tetragonal Sr2Fe2OS2Cl2 in I4/mmm, +1% uniaxial strain along [001] | r2SCAN+rVV10 | density of states within about 0.2 eV of the Fermi level: 0.319 states/eV per atom | spin polarisation near the Fermi level: -99.88 % | largest spin moment on one atom: 3.575 μB
cubic Au6BSn2 in Fm-3m, on the lattice of Ni6BSn2 | LDA (remark: doubtful) | density of states within about 0.2 eV of the Fermi level: 0.314 states/eV per atom
MgRuCuSn in F-43m | HSE03 | density of states within about 0.2 eV of the Fermi level: 0.425 states/eV per atom | mean Fermi velocity: 7.137 10⁵ m/s | shear modulus (Hill average): 36.90 GPa | Young's modulus (Hill average): 101.1 GPa | elastic constant C11: 142.9 GPa | elastic constant C12: 123.3 GPa
La2Ir2Ni in Immm | PBEsol | density of states within about 0.2 eV of the Fermi level: 0.511 states/eV per atom | shear modulus (Hill average): 26.59 GPa | Young's modulus (Hill average): 74.47 GPa | Poisson's ratio (Hill average): 0.400 | longitudinal speed of sound in a polycrystal: 3.687 km/s | transverse speed of sound in a polycrystal: 1.503 km/s
trigonal Hf3C2O in P-3m1 | HSE12s+SOC | density of states within about 0.2 eV of the Fermi level: 0.248 states/eV per atom
cubic K2HfRuO6 in Fm-3m, on the lattice of K2NbRuO6 | TM | density of states within about 0.2 eV of the Fermi level: 0.495 states/eV per atom
orthorhombic Nb2CoSi2 in Immm | PBEsol | density of states within about 0.2 eV of the Fermi level: 0.627 states/eV per atom | shear modulus (Hill average): 137.1 GPa | Young's modulus (Hill average): 341.0 GPa | Drude plasma energy (mean over directions): 3.565 eV | resistivity times mean free path, ρλ (mean over directions): 13.49 10⁻¹⁶ Ω m² | Poisson's ratio (Hill average): 0.244
orthorhombic TaRh5 in Cmmm | WC | density of states within about 0.2 eV of the Fermi level: 0.821 states/eV per atom
rhombohedral WRu3Si4 in R3, +2.25% shear strain between [11-20] and [1-100] | LDA | density of states within about 0.2 eV of the Fermi level: 0.571 states/eV per atom | energy relative to the unstrained cell: 2.528 meV/atom | shear stress: 2.739 GPa
orthorhombic Ta2HfW3 in Cmmm | r2SCAN+D3(BJ)-ATM | density of states within about 0.2 eV of the Fermi level: 0.919 states/eV per atom
monoclinic Rh3PtGa2 in P2/m, +3% biaxial strain in the (001) plane | HISS | density of states within about 0.2 eV of the Fermi level: 0.430 states/eV per atom | energy relative to the unstrained cell: 26.06 meV/atom | mean in-plane stress, positive in tension: 9.057 GPa
orthorhombic YRuCu in Imma, +2% biaxial strain in the (001) plane | N12 | density of states within about 0.2 eV of the Fermi level: 0.725 states/eV per atom
cubic MgScIrRh in F-43m | HSE06 | density of states within about 0.2 eV of the Fermi level: 0.302 states/eV per atom | mean Fermi velocity: 10.30 10⁵ m/s
purple plague (AuAl2), -1% biaxial strain in the (111) plane | PBEsol | density of states within about 0.2 eV of the Fermi level: 0.301 states/eV per atom | mean Fermi velocity: 10.84 10⁵ m/s | energy relative to the unstrained cell: 1.992 meV/atom | mean in-plane stress, positive in tension: -1.736 GPa
cubic YMgLa2 in Fm-3m, on the lattice of CaMgLa2 | r2SCAN | density of states within about 0.2 eV of the Fermi level: 1.235 states/eV per atom | mean Fermi velocity: 3.152 10⁵ m/s | Drude plasma energy (mean over directions): 3.259 eV | resistivity times mean free path, ρλ (mean over directions): 17.49 10⁻¹⁶ Ω m²
tetragonal ZnMoPt6 in P4/mmm | HSE12 | density of states within about 0.2 eV of the Fermi level: 0.391 states/eV per atom